First-principles data

Within r²SCAN, MgPa2S5 in Pbam is found to have a c-axis electron effective mass of 1.1 m₀, an electron effective mass along b of 1.4 m₀ and an electron effective mass along the a axis of 2.4 m₀.

Within r2SCAN+U, F7MoTl3 in Cm is found to have an electron effective mass along b of 0.62 m₀, an effective electron mass at 17° to the a direction of 1.5 m₀ and an electron effective mass at 17° from the normal to the ab plane of 3.0 m₀.

Within r²SCAN, AcNa3Pu2S6 in C2/m is found to have an effective electron mass at 3° to the a direction of 25 m₀.

Ca3MoO6 in P21/c was studied in r²SCAN, where its electron effective mass along b equals 1.1 m₀, its effective electron mass at 9° to the a direction equals 1.3 m₀ and its electron effective mass at 9° from the normal to the ab plane equals 2.2 m₀.

Within r2SCAN+rVV10, CsTlOsCl6 in C2 is found to have an electron effective mass along the a axis of 10 m₀.

Br3CaNa in R-3 was studied in r2SCAN+rVV10, where its in-plane electron effective mass m*_ab equals 0.35 m₀ and its c-axis electron effective mass equals 0.36 m₀.

C7H13FeNO9 in P-1 was studied in r2SCAN+U+rVV10, where its electron effective mass m_e* at 11° to [110] equals 2.0 m₀, its effective mass of electrons at an angle of 9° to the crystallographic c axis equals 6.7 m₀ and its electron effective mass m_e* at 10° to [1−10] equals 36 m₀.

Within r²SCAN, BeNa6O4 in P63mc is found to have an in-plane electron effective mass m*_ab of 0.48 m₀ and a c-axis electron effective mass of 0.57 m₀.

Ca2InO6Ru in C2/m was studied in r²SCAN, where its m_e* (6° from a*) equals 1.2 m₀, its electron effective mass along b equals 1.8 m₀ and its effective mass of electrons at an angle of 6° to the crystallographic c axis equals 1.9 m₀.

Within r2SCAN+rVV10, C30H24N6 in P-1 is found to have an electron effective mass along the a axis of 1.4 m₀ and an electron effective mass at 16° from the normal to the ab plane of 34 m₀.

AsHNa2 in I4mm was studied in r²SCAN, where its in-plane electron effective mass m*_ab equals 0.18 m₀ and its c-axis electron effective mass equals 0.37 m₀.

Within r²SCAN, BaCuS2SeY in Cmcm is found to have an electron effective mass along the a axis of 0.37 m₀, a c-axis electron effective mass of 1.0 m₀ and an electron effective mass along b of 1.1 m₀.

Within r²SCAN, K3Np2O9Tl in P-3m1 is found to have an in-plane electron effective mass m*_ab of 2.2 m₀ and a c-axis electron effective mass of 1.1 m₀.

Ba2BiCmO6 in P21/c was studied in r²SCAN, where its out-of-plane (⊥ ab) electron effective mass m* equals 0.36 m₀, its electron effective mass along b equals 0.40 m₀ and its electron effective mass along the a axis equals 0.42 m₀.

F6RbTc in R-3m was studied in r²SCAN, where its in-plane electron effective mass m*_ab equals 47 m₀.

Within r2SCAN+U+rVV10, Br6Cl2Ga2Mn in C2/m is found to have a m_e* (3° from a*) of 0.52 m₀, an electron effective mass along b of 0.54 m₀ and an effective mass of electrons at an angle of 3° to the crystallographic c axis of 0.76 m₀.